{"compound": "reactant adduct in the vapor-phase protolysis step Nb(CH3)3Cl2 + CH3OH → Nb(CH3O)(CH3)2Cl2 + CH4", "system": "singlet state", "method": "ωB97X-D3(BJ)", "Nb-C distance (bond that the reaction breaks) [Å]": 2.16, "Nb-C Mayer bond order (bond that the reaction breaks)": 1.08, "H-O distance (bond that the reaction breaks) [Å]": 0.96, "H-O Mayer bond order (bond that the reaction breaks)": 0.95, "Nb-O distance (bond that the reaction forms) [Å]": 2.53, "Nb-O Mayer bond order (bond that the reaction forms)": 0.21}
{"compound": "transition state of the gas-phase protolysis NbCp(CO)4 + HCl → NbCl(CO)4 + CpH", "system": "singlet PES", "method": "ωB97X-D3(BJ)", "Nb-C distance (breaking bond) [Å]": 2.40, "Nb-C Mayer bond order (breaking bond)": 1.61, "H-Cl distance (breaking bond) [Å]": 1.87, "H-Cl Mayer bond order (breaking bond)": 0.32, "Nb-Cl distance (forming bond) [Å]": 3.37, "Nb-Cl Mayer bond order (forming bond)": 0.32}